{"formula": "SnGeSb₂Se₅", "sg": "R3m", "xc": "r2SCAN+rVV10", "bulk modulus [GPa]": 34}
{"formula": "KIrSe₂", "sg": "R-3m", "xc": "PBEsol", "bulk modulus [GPa]": 62}
{"formula": "La₃P₂S", "sg": "P-3m1", "xc": "PBEsol", "bulk modulus [GPa]": 81}
{"formula": "Eu₄AgAs", "sg": "Cmmm", "xc": "rVV10", "bulk modulus [GPa]": 28}
{"formula": "YAg₂GaSi", "sg": "Cmcm", "xc": "MACE-MPA-0 (machine-learned potential)", "bulk modulus [GPa]": 81}
{"formula": "Sc₂Y₃AlN₆", "sg": "Cmmm", "xc": "PBEsol", "bulk modulus [GPa]": 186}
{"formula": "Rb₂NaAgTiS₄", "sg": "C222", "xc": "PBEsol", "bulk modulus [GPa]": 21}
{"formula": "Zn4Se3Te", "sg": "P3m1", "xc": "PBEsol", "bulk modulus [GPa]": 60}
{"formula": "Ti₃Mo₂Rh", "sg": "P4/mmm", "xc": "PBEsol", "bulk modulus [GPa]": 196}
{"formula": "YAu₃Ge", "sg": "P4mm", "xc": "PBEsol", "bulk modulus [GPa]": 121}
{"formula": "InAl₂NAs₂", "sg": "Cm", "xc": "PET-OMat-S (machine-learned potential)", "bulk modulus [GPa]": 79}
{"formula": "Sr3SSe2", "sg": "P-3m1", "xc": "LDA", "bulk modulus [GPa]": 53}
{"formula": "TaNb₃Ni₂", "sg": "Amm2", "xc": "PBEsol", "bulk modulus [GPa]": 204}
{"formula": "MnCoNiIn", "sg": "F-43m", "xc": "HSE06", "bulk modulus [GPa]": 109}
{"formula": "La₂MgZnN", "sg": "P4/mmm", "xc": "PET-OMat-S (machine-learned potential)", "bulk modulus [GPa]": 62}
{"formula": "TiCuAl₃", "sg": "P3m1", "xc": "HSE06", "bulk modulus [GPa]": 98}
{"formula": "LaAgAs", "sg": "P6₃/mmc", "xc": "PBEsol", "bulk modulus [GPa]": 84}
{"formula": "Cu₃In₂", "sg": "P-3m1", "xc": "PBEsol", "bulk modulus [GPa]": 102}
{"formula": "ZrTaZn", "sg": "Imma", "xc": "PET-OMAD-S (machine-learned potential)", "bulk modulus [GPa]": 128}
{"formula": "Sr₄MgAsP₇", "sg": "Cm", "xc": "PBEsol", "bulk modulus [GPa]": 50}
{"formula": "CaOCl", "sg": "C2/m", "xc": "PBEsol", "bulk modulus [GPa]": 16}
{"formula": "Ti₄Cr₄C₃N", "sg": "I4mm", "xc": "MACE-MPA-0 (machine-learned potential)", "bulk modulus [GPa]": 252}
{"formula": "Ti5Nb", "sg": "P6/mmm", "xc": "PET-OMat-S (machine-learned potential)", "bulk modulus [GPa]": 118}
{"formula": "CsKNa₂Se₂", "sg": "P4mm", "xc": "PET-OMat-S (machine-learned potential)", "bulk modulus [GPa]": 18}